Calculated properties

| Crystal | Space group | Functional | Result |
|---|---|---|---|
| Y2Pd4ZnSi3 | P-4m2 | DFT (r2SCAN) | mean Y Bader volume 15.4 Å3; mean Pd Bader volume 20.6 Å3; mean Zn Bader volume 13.5 Å3; mean Si Bader volume 15.4 Å3 |
| Cs4Rb3NaCl8 | R-3m | r2SCAN+rVV10 | mean Cs Bader volume 39.3 Å3; mean Rb Bader volume 28.4 Å3; mean Na Bader volume 11.3 Å3; mean Cl Bader volume 39.7 Å3 |
| BiTa3O9 | P21/m | DFT (r2SCAN) | mean Bi Bader volume 16.9 Å3; mean Ta Bader volume 9.1 Å3; mean O Bader volume 13.7 Å3 |
| BaMnB2O5 | P21/c | r2SCAN+U | mean Ba Bader volume 23.8 Å3; mean Mn Bader volume 11.6 Å3; mean B Bader volume 1.6 Å3; mean O Bader volume 15.7 Å3 |
| Rh6AuIn5 | Cmmm | DFT (r2SCAN) | mean Rh Bader volume 17.4 Å3; mean Au Bader volume 18.1 Å3; mean In Bader volume 14.6 Å3 |
| Ba4ZnIn3 | P4/mmm | DFT (r2SCAN) | mean Ba Bader volume 31.4 Å3; mean Zn Bader volume 38.6 Å3; mean In Bader volume 45.6 Å3 |
| Y6Co2Au | Immm | DFT (r2SCAN) | mean Y Bader volume 21.0 Å3; mean Co Bader volume 27.2 Å3; mean Au Bader volume 41.1 Å3 |
| TiV2S6 | C2/m | r2SCAN+rVV10 | mean Ti Bader volume 8.5 Å3; mean V Bader volume 8.7 Å3; mean S Bader volume 23.7 Å3 |
| NbFe6Ge6 | P6/mmm | DFT (r2SCAN) | mean Nb Bader volume 15.1 Å3; mean Fe Bader volume 11.1 Å3; mean Ge Bader volume 15.9 Å3 |
| CoNi3 | I4/mmm | DFT (r2SCAN) | mean Co Bader volume 10.3 Å3; mean Ni Bader volume 10.7 Å3 |
| Ti6Mo2Zn | C2/m | DFT (r2SCAN) | mean Ti Bader volume 13.3 Å3; mean Mo Bader volume 23.0 Å3; mean Zn Bader volume 21.3 Å3 |
| Mn3Ir | P4/mmm | DFT (r2SCAN) | mean Mn Bader volume 11.5 Å3; mean Ir Bader volume 21.0 Å3 |
| thortveitite-type copper diarsenate | - | DFT (r2SCAN) | mean Cu Bader volume 10.5 Å3; mean As Bader volume 7.4 Å3; mean O Bader volume 14.3 Å3 |
| Ba6AuP2N | P21/c | r2SCAN+rVV10 | mean Ba Bader volume 31.5 Å3; mean Au Bader volume 44.8 Å3; mean P Bader volume 42.8 Å3; mean N Bader volume 20.4 Å3 |
| Hf2Rh9Sn | P4/mmm | DFT (r2SCAN) | mean Hf Bader volume 11.6 Å3; mean Rh Bader volume 15.9 Å3; mean Sn Bader volume 14.2 Å3 |
| ScPdPtAu | I-4m2 | DFT (r2SCAN) | mean Sc Bader volume 9.8 Å3; mean Pd Bader volume 17.0 Å3; mean Pt Bader volume 20.2 Å3; mean Au Bader volume 19.1 Å3 |